Simulation summary

Crystal; Symmetry; Method; Net magnetic moment [μB/atom]
MgSn2Sb2; I4_1/amd, No. 141; r2SCAN+rVV10; 0.00